{"compound": "trigonal KLiRuCl6", "space_group": "P-31c", "method": "r2SCAN+rVV10", "Curie temperature [K]": 12, "mean field temperature [K]": 16, "Curie Weiss temperature [K]": 16, "magnon bandwidth [meV]": 6.0, "spin wave stiffness [meV Å²]": 27, "exchange stiffness [pJ/m]": 0.10}
{"compound": "monoclinic SrMoF7", "space_group": "P2_1", "method": "r2SCAN+U", "Curie temperature [K]": 1.0, "mean field temperature [K]": 1.5, "Curie Weiss temperature [K]": 1.5, "magnon bandwidth [meV]": 1.6, "spin wave stiffness [meV Å²]": 2.7, "exchange stiffness [pJ/m]": 0.01}